| formula | symmetry | case | theory | remark | result |
|---|---|---|---|---|---|
| PbGe₃Si₂N₈ | R3̄m, rhombohedral | - | r2SCAN | - | calculated lowest direct bandgap 1.156 eV |
| VO2At | Cmcm | - | rVV10 | - | E_f -1.9 eV per atom |
| calcium indate | Cmcm, orthorhombic | - | r2SCAN | - | lowest optical phonon frequency at Γ (imaginary shown as negative) 54.38 cm^-1; orientationally averaged electronic relative permittivity εr,∞ 4.238; zero-frequency electronic refractive index (directional average) 2.059 |
| ordered BaS₀.₂₅Se₀.₇₅ | P4/mmm, tetragonal | at the lattice parameters of Sr₄SSe₃ | r2SCAN | - | lowest optical phonon frequency at Γ (imaginary shown as negative) 30.44 cm^-1 |
| K₂FrI₂Cl | Cm, monoclinic | - | r2SCAN | - | theoretical density 3.639 g/cm^3; average nearest-neighbour interatomic distance 3.428 Å; unit-cell edge length a 26.38 Å; unit-cell parameter b 4.987 Å; c-axis lattice parameter 8.674 Å; angle β between the conventional lattice vectors a and c 109.2 degrees |
| Ca₂OS | R3̄m, rhombohedral | - | r2SCAN | - | calculated bandgap energy 2.7 eV |
| CdBiSbTe | R3m | - | PET-OMat-S (machine-learned potential) | - | E_f -0.1 eV per atom |
| WScLu₅O₁₂ | P1, triclinic | at the lattice parameters of YLu₅WO₁₂ | r2SCAN | - | static dielectric constant κ 28 |
| hafnium diantimonide | P4/nmm, tetragonal | +2.25% shear, axes [110] and [001] | PET-OMAD-S (machine-learned potential) | without LO-TO splitting | maximum zone-center phonon frequency (no LO-TO splitting) 204 cm^-1 |
| NbTaAsP | Pmm2, orthorhombic | - | r2SCAN-L | - | E_f -0.8 eV per atom |
| AlCd₃ScO₆ | R3m, rhombohedral | at the lattice parameters of ScZn₃AlO₆ | PBEsol | without LO-TO splitting | maximum zone-center phonon frequency (no LO-TO splitting) 910 cm^-1 |
| NbTa₅C₂N₄ | Amm2, orthorhombic | - | HSEsol | - | calculated bandgap energy 0.0 eV |
| CuPd₂Sc | I4/mmm, tetragonal | - | HSE06 | without LO-TO splitting | maximum zone-center phonon frequency (no LO-TO splitting) 222 cm^-1 |
| Zn₂Be₂STe₃ | P4̄m2, tetragonal | - | MS0 | - | E_f -0.5 eV per atom |
| Li2ScO2F | P-3m1 | - | PBEsol | - | bulk modulus 98 GPa |
| GeSi₂ | Imma, orthorhombic | under uniaxial strain of -0.5% in the [010] direction | revTPSS | - | atomic volume 21 A^3/atom |
| InTiHf₂C | P4/mmm, tetragonal | - | HSE06 | - | E_f -0.6 eV per atom |
| AuYF₆ | R3̄, rhombohedral | - | WC | doubtful: it relaxed to a cell whose proportions differ from the given one's by over 8% | E_f -2.4 eV per atom |
| SrBaI₂Br₂ | Pmn2₁, orthorhombic | - | optB88-vdW | - | calculated bandgap energy 3.5 eV |
| HgAg₂GeS₃Se | Cm, monoclinic | - | HSE06 | - | calculated lowest direct bandgap 1.056 eV |
| Ga₃BP₄ | Pmm2, orthorhombic | - | GW (G0W0 from PBE) | - | calculated bandgap energy 1.6 eV |
| stannite CdAg₂GeSe₄ | I4̄2m, tetragonal | - | PBEsol | - | c44 20.71 GPa; Voigt-Reuss-Hill Poisson ratio ν_VRH 0.379; longitudinal sound velocity vl (polycrystalline) 3.629 km s⁻¹; transverse elastic wave velocity in the polycrystal 1.603 km s⁻¹; elastic-constant Debye temperature TD 182.5 K |
| Al₂GeS | I4̄2d, tetragonal | - | PBE0+SOC | without LO-TO splitting | maximum zone-center phonon frequency (no LO-TO splitting) 404 cm^-1 |
| VH | Cccm | - | LDA | - | electronic density of states near the Fermi level (within about 0.2 eV) 0.332 states/eV per atom; average electron speed at the Fermi level 4.290 10⁵ m/s |
| ordered Si₀.₅Ge₀.₁₂₅Sn₀.₃₇₅ | R3m, rhombohedral | biaxially strained by +1% in the (0001) plane | PET-OMAD-S (machine-learned potential) | - | lowest optical phonon frequency at Γ (imaginary shown as negative) 28.05 cm^-1 |
| Sn₂AuSb | C2/m, monoclinic | - | r2SCAN | - | calculated bandgap energy 0.0 eV |
| Cu2GaBTe3Se | P1 | - | PET-MAD-S 1.6 (machine-learned potential) | - | bulk modulus 62 GPa |
| nickel(II) telluride | R3m, rhombohedral | at the lattice parameters of PdTe | MACE-MPA-0 (machine-learned potential) | - | lowest optical phonon frequency at Γ (imaginary shown as negative) 67.41 cm^-1 |
| ZnMgTi₂Lu₄N₂ | I4/mmm, tetragonal | - | PBEsol | without LO-TO splitting | maximum zone-center phonon frequency (no LO-TO splitting) 538 cm^-1 |
| CaZnP | C2/m | +3% uniaxial strain along [010] | r2SCAN | - | lowest optical phonon frequency at Γ (imaginary shown as negative) 120.6 cm^-1 |
| ZnAuSrSi₂ | F222, orthorhombic | - | HSE06 | - | electronic density of states near the Fermi level (within about 0.4 eV) 0.195 states/eV per atom |
| Be₆S₅O | P31m, trigonal | biaxially strained by -0.8% in the (0001) plane | r2SCAN+D3(BJ) | - | calculated lowest direct bandgap 4.000 eV |